Computed values

At the HSE06 level, a neutral Te vacancy (next to 4 Cd) in Mg2Cd2ZnTe5 (space group I-4m2) (50-atom cell, from the pure elements) (remark: doubtful: it includes the strain energy of another functional's geometry) shows an energy of formation of 2.9 eV.
According to SevenNet-0 (machine-learned potential), the neutral niobium vacancy in Ga1 Nb4 S8 (space group F-43m, no. 216) (26-atom cell, from the pure elements) has an energy of formation of 2.9 eV.
At the HLE16 level, the As2 B1 K3 (110) surface (space group C2/c, no. 15) (12.6 Å film) shows an E_vac − E_CBM of 1.5 eV.
According to PET-MAD-S 1.6 (machine-learned potential), the neutral silver vacancy in Ag1 Al6 Sr1 (space group P4/mmm, no. 123) (32-atom cell, from the pure elements) has an energy of formation of 1.3 eV.
According to PBEsol, the neutral germanium vacancy in Ge1 Ni9 V2 (space group P4/mmm, no. 123) (48-atom cell) has a D(E) averaged from about 0.4 eV below to about 0.4 eV above E_F of 1.050 states/eV per atom, a total magnetization of the cell of 0.001 μB and a largest on-site spin moment of 0.000 μB.
According to HSE06, the neutral aluminum vacancy (site 2 of 2) in Al1 Ga1 In2 P4 (space group Pm, no. 6) (32-atom cell) has a theoretical gap between the highest occupied and lowest unoccupied levels of 0.000 eV.
According to MACE-MPA-0 (machine-learned potential), Ba2 Mg1 Sr1 (space group P4mm, no. 99) has a ΔE_f of 0.0 eV per atom.
At the HSE06 level, the scheelite-type RbO4I (001) surface (6.5 Å film) shows an ionisation energy of 8.9 eV.
At the SG4 level, As3 P2 Sb3 Zn4 (space group P1, no. 1) shows a D(E) averaged from about 0.4 eV below to about 0.4 eV above E_F of 0.162 states/eV per atom.
At the PBEsol level, the (10-10) surface of Ti3Nb3Ge2Si (space group P-62m) (17.7 Å film) shows an E_surf of 2.4 J/m².
At the HSE06 level, the C3 Ti3 V1 (001) surface (space group Cmcm, no. 63) (4.3 Å film) (remark: doubtful: it includes the strain energy of another functional's geometry) shows an E_surf of 1.9 J/m².
At the r2SCAN+SOC level, an aluminum-on-carbon substitution (site 1 of 3) in C3 Ge2 Si3 (space group Pm, no. 6) (1 in 12) shows a D(E) averaged from about 0.4 eV below to about 0.4 eV above E_F of 0.092 states/eV per atom.
At the SevenNet-0+D3(BJ) (machine-learned potential) level, Ni substituting for Fe in HfCrFeAl (space group F-43m) (1 in 8) shows a substitutional energy of -0.2 eV.
At the r²SCAN level, Ti substituting for Hf (site 3 of 4) in Hf7C2N5 (space group I4/mmm) (7.14% Ti) shows a cell parameter a of 3.207 Å, a unit-cell parameter c of 31.92 Å, a mean distance between the dopant and its 6 nearest neighbours of 2.280 Å and a ΔV_atom/V_atom of -1.083 %.
According to WC, a selenium-on-sulfur substitution (2-fold site) in H2 Na1 O4 S2 (space group C2, no. 5) (1 in 8) (remark: doubtful: it includes the strain energy of another functional's geometry) has a substitutional energy of 0.4 eV.
At the PBEsol+D3(BJ) level, Ga substituting for Hg (next to 3 S and 1 Te) in Cd2Hg2S3Te (space group Pm) (1 in 8) (remark: doubtful: it includes the strain energy of another functional's geometry) shows a substitutional energy of 0.1 eV.
At the HSE06 level, a magnesium-on-lead substitution in Pb1 Se2 (space group I4/mcm, no. 140) (1 in 8) shows a theoretical largest energy gap near the Fermi level of 0.487 eV and a theoretical gap between the highest occupied and lowest unoccupied levels of 0.487 eV.
According to PET-OMat-S+D3(BJ) (machine-learned potential), Pt1 S4 Se2 Sn1 Ti1 (space group Cm, no. 8) (remark: doubtful: it relaxed to a cell whose proportions differ from the given one's by over 8%) has an atomic volume of 20 Å³ per atom.
At the PBEsol+DMFT level, the (001) surface of IrCo (space group Pnma) (10.3 Å film) shows a largest paramagnetic-state d-shell local moment at long times of 1.451 μB, a largest instantaneous d-electron local moment of 1.845 μB and a mass enhancement m*/m of 2.414.
At the PBEsol+DMFT level, Cr1 Fe1 Mo1 (space group Cmmm, no. 65) shows a largest paramagnetic-state d-shell local moment at long times of 1.705 μB and a largest instantaneous d-electron local moment of 2.307 μB.
According to MS-B86bl, a silicon-on-germanium substitution in Ga1 Ge1 Ru4 Zn2 (space group P4/mmm, no. 123) (1 in 4) has a D(E) averaged from about 0.4 eV below to about 0.4 eV above E_F of 0.972 states/eV per atom.
According to HSE06+D3, a sheet of HgTeSe2 (space group C2/m) (5 layers) has an E_vac − E_CBM of 4.3 eV.
At the r²SCAN level, the neutral yttrium vacancy (next to 2 Ga, 6 In and 6 Y) in Ga1 In5 Y6 (space group C2/m, no. 12) (36-atom cell) shows a D(E) averaged from about 0.4 eV below to about 0.4 eV above E_F of 0.535 states/eV per atom.
At the optB86b-vdW level, a tin-on-gallium substitution in chalcopyrite CuGaS2 (1 in 8) (remark: doubtful) shows a total magnetization of the cell of 0.109 μB and a largest on-site spin moment of 0.019 μB.